First-principles data

## the (31-43) twin boundary in hcp Ti
r2SCAN meta-GGA results
remark: not checked against measurements
single-crystal cleavage work parallel to the boundary planes: 4.17 J/m^2

## one He atom on free-standing monolayer 1H-MoS2 with one Mo vacancy, at the transition state for passing through
r²SCAN+rVV10 results
sheet deformation energy: 0.48 eV
net magnetic moment: 0.00 μ_B

## a-InGaZnO (In:Ga:Zn = 1:2:1), O atom (of a hydroxyl; neighbours Zn at 1.92 Å (which has 4 O), Zn at 1.99 Å (5 O); H at 0.964 Å; 0.96 Å from the defect) at interstitial H (charge +1; as a hydroxyl; nearest metals Zn at 2.4 Å, Zn at 2.5 Å, Zn at 2.7 Å, Ga at 3.1 Å and Ga at 3.1 Å)
HSE06 ΔSCF on r²SCAN geometries results
remark: a learned potential made the glass; without the cell's charged background, about 0.2 eV higher per unit of positive charge
O 1s core-level binding energy shift relative to the O average in the defect-free film: 1.30 eV

## gallium arsenide GaAs (No. 186), (0001) extrinsic stacking fault
HSE06 on r²SCAN geometries results
electron potential-energy step across the fault, towards the cation face: -0.008 eV

## Ga vacancy with added 2 H near the interface of amorphous Al2O3 on amorphous InGa3Zn2O8, z = 2.2 Å into amorphous InGa3Zn2O8, with z = 0 at interface 1
HSE06 hybrid DFT results
remark: one site in one model; includes a wider rearrangement of the stack; this method missed its lab check
+2/+1 trap level above the valence band edge of amorphous InGa3Zn2O8: 1.36 eV
+1/-1 trap level above the valence band edge of amorphous InGa3Zn2O8: 1.39 eV

## niobium ruthenium boride Nb3Ru5B2 (No. 127), crystal structure from r2SCAN
HSE06 + Boltzmann transport with a constant mean free path results
remark: not checked against measurements
relative resistivity change in a transverse magnetic field (orbital effect, averaged over three axes, B times mean free path of 100 T nm): 0.50 %
relative resistivity change in a transverse magnetic field (orbital effect, averaged over three axes, B times mean free path of 1000 T nm): 31 %
orbital Δρ/ρ (B ∥ I, three-axis average, Bℓ = 100 T nm): 0.23 %
orbital Δρ/ρ (B ∥ I, three-axis average, Bℓ = 1000 T nm): 11 %

## a-InGaZnO (In:Ga:Zn = 2:1:1), Ga atom (bonded to 4 O at 1.80 to 1.89 Å), quenched structure 3, no defects
HSE06 on r²SCAN geometries results
remark: such values missed their lab check; a learned potential made the glass
C_Q (e²qQ/h) of ⁷¹Ga: 19.2 MHz

## polar orthorhombic ZrO2 whose cation sites are 6.25% Y and 6.25% Sc, with 3.12% of the O sites vacant to compensate, no applied stress, random alloy modelled by one Zr28Y2Sc2O62 SQS, single-domain, axis convention: 1 the longest axis, 3 parallel to P on the fluorite-referenced branch
HSE06 hybrid DFT results
remark: not checked against measurements; a more distorted form of the stress-free polar phase is lower
elastic stiffness C11: 326 GPa
elastic stiffness C22: 381 GPa
elastic stiffness C33: 390 GPa
elastic stiffness C23: 129 GPa
elastic stiffness C13: 102 GPa
elastic stiffness C12: 131 GPa

## (2,4-dimethylpentadienyl)(ethylcyclopentadienyl)ruthenium adsorbed on 4H-SiC(0001), with one OH on each top Si atom, intact molecule, surface coverage 1.02 nm^-2
r²SCAN+rVV10 results
remark: not checked against measurements; an idealized termination
binding energy to the surface (negative if bound): -0.77 eV

## beta-Si3N4 (No. 176), Hf substituting for Si (Hf_Si), q = -1, S = 1/2, approximate Cs symmetry
r²SCAN on HSE06 geometries results
total spin population on the Hf atoms: 0.37 electrons
total spin population on the N atoms: 0.31 electrons
total spin population on the Si atoms: 0.33 electrons

## Ba-substituted perovskite SrTiO3 (1 Ba on Sr sites per 4 formula units), (001) layer biaxially strained by -1%, P4mm space group
r²SCAN+rVV10 results
remark: not checked against measurements; for one orientation of the dopants
effective coordination number (ECN) of strontium: 11.9
maximum atomic displacement of Sr relative to its ideal position: 0.10 angstrom
average bond length at the Ti sites: 1.943 angstrom
shortest Ti–ligand distance: 1.853 angstrom
effective coordination number (ECN) of titanium: 5.8
maximum atomic displacement of Ti relative to its ideal position: 0.13 angstrom

## HCHO on unpassivated, bare Co(0001), intact molecule, surface coverage 1.19 nm^-2
vdW-DF2 results
minimum C-Co distance between adsorbate C and surface Co: 2.03 angstrom

## zinc-blende InAs (No. 216), Bi substituting for In (Bi_In)
r²SCAN+rVV10 results
Bader charge of the Bi atom in charge state +2: 0.63 e
Bader charge of the Bi atom in charge state +1: 0.67 e

## SiH2(NMe2)2 adsorbed on amorphous SiO2 with 4.1 OH per nm², coverage 0.69 per nm², intact
rev-vdW-DF2//r²SCAN+rVV10 results
remark: the same calculation in r2SCAN+rVV10 missed its lab check; one small patch, and a learned potential made the glass; the surface is metastable, as it has a lower form
binding energy to the surface (negative if bound): -0.98 eV

## a-HfAl2O5, reaction Hf-O + H2O → Hf-OH + H-O of one molecule with one Hf-O bond, at one 2.23 Å bond picked as typical, with the attacked Hf bonded to 5 O, and the leaving O to 1 Al and 2 Hf at angles of 100° and 140° to the bond, before the molecule comes
r²SCAN+rVV10 results
remark: a learned potential made the glass
net Bader charge of the hafnium atom under attack: 2.63 e
AIM charge on the departing oxygen atom: -1.48 e

## an O vacancy near the interface of HfO2 on Ge(001), 0.4 Å into the amorphous HfO2 from interface 1, the upper (001) face of Ge against HfO2, total charge +1, reaction: H in the O vacancy → the vacancy + H on a nearby anion
HISS results
remark: one path at one site in one model; may include a change elsewhere in the stack; not checked against measurements
barrier for the forward reaction: 0.86 eV
Ea,rev: 2.40 eV
reaction energy, ΔE: -1.54 eV